Computed values

formula	symmetry	case	functional	remark	result
LaAuZn2Ge	I4mm, No. 107	silver substitutional on gold (Ag_Au), 1 in every 5 substituted	DFT-r2SCAN	-	substitutional energy 0.92 eV
Co4LiZnGe2	P4/mmm, No. 123	-	BEEF-vdW	-	D(E) averaged from about 0.4 eV below to about 0.4 eV above E_F 0.516 states/eV per atom
Sc4Ru3Co	I4/mmm, No. 139	(100) facet, 11.1 Å thick	HSE03	-	calculated E_gap 0.00 eV
TaNbCu2Al2	Amm2, No. 38	neutral copper vacancy (V_Cu) (site 3 of 3), 36 atoms/cell	DFT-HSE06	doubtful: the average over energy may be far from the value at the Fermi level itself, and can even change the other way	D(E) averaged from about 0.4 eV below to about 0.4 eV above E_F 0.470 states/eV per atom
VMnGa	I4mm, No. 107	neutral vanadium vacancy (Vac_V), 27-atom simulation cell, with respect to the elemental phases	DFT-r2SCAN	-	formation energy E_f 1.77 eV
famatinite Cu3SbS4	-	lithium substitutional on antimony (Li_Sb), 1 in every 4 substituted	DFT-PBEsol	-	D(E) averaged from about 0.4 eV below to about 0.4 eV above E_F 0.499 states/eV per atom
RuCoCu2Al6	P3m1, No. 156	neutral copper vacancy (V_Cu) (next to 8 Al and 3 Co), 30 atoms/cell	DFT-HSE06	-	D(E) averaged from about 0.4 eV below to about 0.4 eV above E_F 0.274 states/eV per atom
Hf3AlC2 MAX phase	-	neutral hafnium vacancy (V_Hf) (3-fold site), 36 atoms/cell	r2SCAN+rVV10	-	D(E) averaged from about 0.4 eV below to about 0.4 eV above E_F 0.272 states/eV per atom